DFT results

harmonic transition-state theory on optB88-vdW//rev-vdW-DF2 predicts that the reaction cyclo[C(CH3)(CHC(CH3)(O))OSi]* → SiOC(CH3)(CHC(CH3)(O))* on Rh(100) (remark: the same calculation in rev-vdW-DF2 missed its lab check on barriers; further bonds break past the saddle) has a log10 of the rate constant of the forward reaction in s⁻¹ at 200 °C of -0.5, a log10 of the rate constant of the forward reaction in s⁻¹ at 300 °C of 1.9, a log10 of the rate constant of the forward reaction in s⁻¹ at 400 °C of 3.6 and a log10 kr (s⁻¹) for the reverse reaction at 300 °C of 5.7.